crystal & symmetry & method & result \\
\hline
AlSb & P42/mnm & r2SCAN with spin–orbit coupling & spin-splitting energy ΔE (VB) 0.00 meV; valence-band spin-splitting constant 0.00 eV Å; conduction-band spin splitting 0.00 meV; coefficient α of the linear-in-k spin splitting in the conduction band 0.00 eV Å \\
rhombohedral Li$_{3}$PaBr$_{8}$ & R$\bar{3}$m & r2SCAN with spin–orbit coupling & spin-splitting energy ΔE (VB) 0.00 meV; valence-band spin-splitting constant 0.00 eV Å; conduction-band spin splitting 0.00 meV; coefficient α of the linear-in-k spin splitting in the conduction band 0.00 eV Å \\
Zn3(AsO4)2·8H2O & C2/m & r2SCAN with spin–orbit coupling & spin-splitting energy ΔE (VB) 0.00 meV; valence-band spin-splitting constant 0.00 eV Å; conduction-band spin splitting 0.00 meV; coefficient α of the linear-in-k spin splitting in the conduction band 0.00 eV Å \\
orthorhombic InNbO$_{4}$ & Pnc2 & r2SCAN with spin–orbit coupling & spin-splitting energy ΔE (VB) 6 meV; conduction-band spin splitting 64 meV \\
Ca2YBiO6 & R-3 & r2SCAN with spin–orbit coupling & spin-splitting energy ΔE (VB) 0.00 meV; valence-band spin-splitting constant 0.00 eV Å; conduction-band spin splitting 0.00 meV; coefficient α of the linear-in-k spin splitting in the conduction band 0.00 eV Å \\
trigonal CsPbScF$_{6}$ & P312 & r2SCAN with spin–orbit coupling & spin-splitting energy ΔE (VB) 6 meV; conduction-band spin splitting 28 meV; coefficient α of the linear-in-k spin splitting in the conduction band 0.15 eV Å \\
orthorhombic FrScO$_{2}$ & Pna2$_{1}$ & r2SCAN with spin–orbit coupling & spin-splitting energy ΔE (VB) 0.00 meV; conduction-band spin splitting 0.00 meV \\
monoclinic Rb$_{2}$CeSc$_{2}$Se$_{6}$ & C2/m & r2SCAN with spin–orbit coupling & spin-splitting energy ΔE (VB) 0.00 meV; valence-band spin-splitting constant 0.00 eV Å; conduction-band spin splitting 0.00 meV; coefficient α of the linear-in-k spin splitting in the conduction band 0.00 eV Å \\
triclinic P$_{2}$N$_{7}$H$_{12}$Br & P$\bar{1}$ & r2SCAN with spin–orbit coupling & spin-splitting energy ΔE (VB) 0.00 meV; valence-band spin-splitting constant 0.00 eV Å; conduction-band spin splitting 0.00 meV; coefficient α of the linear-in-k spin splitting in the conduction band 0.00 eV Å \\
orthorhombic Cs$_{2}$P$_{3}$ & Fmmm & r2SCAN with spin–orbit coupling & spin-splitting energy ΔE (VB) 0.00 meV; valence-band spin-splitting constant 0.00 eV Å; conduction-band spin splitting 0.00 meV; coefficient α of the linear-in-k spin splitting in the conduction band 0.00 eV Å \\
AcAgOS & P4/nmm & r2SCAN with spin–orbit coupling & spin-splitting energy ΔE (VB) 0.00 meV; valence-band spin-splitting constant 0.00 eV Å; conduction-band spin splitting 0.00 meV; coefficient α of the linear-in-k spin splitting in the conduction band 0.00 eV Å \\
orthorhombic Sr$_{2}$LaGaSe$_{5}$ & Cmc2$_{1}$ & r2SCAN with spin–orbit coupling & spin-splitting energy ΔE (VB) 0.00 meV; valence-band spin-splitting constant 0.14 eV Å; conduction-band spin splitting 0.00 meV; coefficient α of the linear-in-k spin splitting in the conduction band 0.16 eV Å \\
TlAc(BO3)2 & C2/c & r2SCAN with spin–orbit coupling & spin-splitting energy ΔE (VB) 0.00 meV; valence-band spin-splitting constant 0.00 eV Å; conduction-band spin splitting 0.00 meV; coefficient α of the linear-in-k spin splitting in the conduction band 0.00 eV Å \\
orthorhombic Ba(H$_{2}$PO$_{2}$)$_{2}$ & Ccce & r2SCAN with spin–orbit coupling & spin-splitting energy ΔE (VB) 0.00 meV; valence-band spin-splitting constant 0.00 eV Å; conduction-band spin splitting 0.00 meV; coefficient α of the linear-in-k spin splitting in the conduction band 0.00 eV Å \\
monoclinic C$_{4}$H$_{8}$Cl$_{3}$NO & Cc & r2SCAN with spin–orbit coupling & spin-splitting energy ΔE (VB) 0.00 meV; conduction-band spin splitting 0.00 meV \\
monoclinic CdBe$_{2}$F$_{6}$ & C2/c & r2SCAN with spin–orbit coupling & spin-splitting energy ΔE (VB) 0.00 meV; valence-band spin-splitting constant 0.00 eV Å; conduction-band spin splitting 0.00 meV; coefficient α of the linear-in-k spin splitting in the conduction band 0.00 eV Å \\
monoclinic K$_{2}$UTiN$_{4}$ & P2/m & r2SCAN with spin–orbit coupling & spin-splitting energy ΔE (VB) 0.00 meV; valence-band spin-splitting constant 0.00 eV Å; conduction-band spin splitting 0.00 meV; coefficient α of the linear-in-k spin splitting in the conduction band 0.00 eV Å \\
monoclinic CaZr(AsO$_{4}$)$_{2}$ & C2/m & r2SCAN with spin–orbit coupling & spin-splitting energy ΔE (VB) 0.00 meV; valence-band spin-splitting constant 0.00 eV Å; conduction-band spin splitting 0.00 meV; coefficient α of the linear-in-k spin splitting in the conduction band 0.00 eV Å \\
monoclinic CaP$_{3}$ & C2/m & r2SCAN with spin–orbit coupling & spin-splitting energy ΔE (VB) 0.00 meV; valence-band spin-splitting constant 0.00 eV Å; conduction-band spin splitting 0.00 meV; coefficient α of the linear-in-k spin splitting in the conduction band 0.00 eV Å \\
trigonal LiCoS$_{2}$ & P$\bar{3}$m1 & r2SCAN with spin–orbit coupling & spin-splitting energy ΔE (VB) 0.00 meV; valence-band spin-splitting constant 0.00 eV Å; conduction-band spin splitting 0.00 meV; coefficient α of the linear-in-k spin splitting in the conduction band 0.00 eV Å \\
C20H6F12O12S4 & P-1 & r2SCAN with spin–orbit coupling & spin-splitting energy ΔE (VB) 0.00 meV; valence-band spin-splitting constant 0.00 eV Å; conduction-band spin splitting 0.00 meV; coefficient α of the linear-in-k spin splitting in the conduction band 0.00 eV Å \\
tetragonal Cs$_{3}$PaF$_{8}$ & I4/mmm & r2SCAN with spin–orbit coupling & spin-splitting energy ΔE (VB) 0.00 meV; valence-band spin-splitting constant 0.00 eV Å; conduction-band spin splitting 0.00 meV; coefficient α of the linear-in-k spin splitting in the conduction band 0.00 eV Å \\
ternary skutterudite Rh2Ge3S3 & R-3 & r2SCAN with spin–orbit coupling & spin-splitting energy ΔE (VB) 0.00 meV; valence-band spin-splitting constant 0.00 eV Å; conduction-band spin splitting 0.00 meV; coefficient α of the linear-in-k spin splitting in the conduction band 0.00 eV Å \\
rhombohedral WMoO$_{6}$ & R3m & r2SCAN with spin–orbit coupling & spin-splitting energy ΔE (VB) 0.00 meV; conduction-band spin splitting 160 meV \\
C26H18Cl6FeN10S2 & P-1 & r2SCAN with spin–orbit coupling & spin-splitting energy ΔE (VB) 0.00 meV; valence-band spin-splitting constant 0.00 eV Å; conduction-band spin splitting 0.00 meV; coefficient α of the linear-in-k spin splitting in the conduction band 0.00 eV Å \\
orthorhombic CsN$_{3}$O$_{4}$ & Pca2$_{1}$ & r2SCAN with spin–orbit coupling & spin-splitting energy ΔE (VB) 0.00 meV; conduction-band spin splitting 0.00 meV \\
orthorhombic GaCl$_{2}$ & Pnna & r2SCAN with spin–orbit coupling & spin-splitting energy ΔE (VB) 0.00 meV; valence-band spin-splitting constant 0.00 eV Å; conduction-band spin splitting 0.00 meV; coefficient α of the linear-in-k spin splitting in the conduction band 0.00 eV Å \\
triclinic C$_{10}$H$_{14}$N$_{2}$O$_{4}$S & P$\bar{1}$ & r2SCAN with spin–orbit coupling & spin-splitting energy ΔE (VB) 0.00 meV; valence-band spin-splitting constant 0.00 eV Å; conduction-band spin splitting 0.00 meV; coefficient α of the linear-in-k spin splitting in the conduction band 0.00 eV Å \\
LiBaBiS3 & Pnma & r2SCAN with spin–orbit coupling & spin-splitting energy ΔE (VB) 0.00 meV; valence-band spin-splitting constant 0.00 eV Å; conduction-band spin splitting 0.00 meV; coefficient α of the linear-in-k spin splitting in the conduction band 0.00 eV Å \\
Al(SH)S & Cmc21 & r2SCAN with spin–orbit coupling & spin-splitting energy ΔE (VB) 0.00 meV; conduction-band spin splitting 0.00 meV \\
triclinic C$_{24}$H$_{18}$N$_{4}$ & P$\bar{1}$ & r2SCAN with spin–orbit coupling & spin-splitting energy ΔE (VB) 0.00 meV; valence-band spin-splitting constant 0.00 eV Å; conduction-band spin splitting 0.00 meV; coefficient α of the linear-in-k spin splitting in the conduction band 0.00 eV Å \\
triclinic C$_{15}$H$_{15}$BrN$_{2}$O$_{3}$ & P$\bar{1}$ & r2SCAN with spin–orbit coupling & spin-splitting energy ΔE (VB) 0.00 meV; valence-band spin-splitting constant 0.00 eV Å; conduction-band spin splitting 0.00 meV; coefficient α of the linear-in-k spin splitting in the conduction band 0.00 eV Å \\